Within PBEsol on r2SCAN+rVV10 geometries, perovskite BaZrO3 with 2 Y substituting for Ba and 1 Ba vacancy per 8 formula units (lowest-energy configuration found, zero stress, Pmm2, pseudocubic axes a ≤ b ≤ c) (remark: not checked against measurements) is found to have a ⟨Z*_aa⟩ of Y of 3.68 e, a bb component of the Born effective charge tensor averaged over Y sites of 3.86 e, a mean Born effective charge Z*_cc of Y of 3.84 e, a ⟨Z*_aa⟩ of Ba of 2.65 e, a bb component of the Born effective charge tensor averaged over Ba sites of 2.72 e and a mean Born effective charge Z*_cc of Ba of 2.77 e.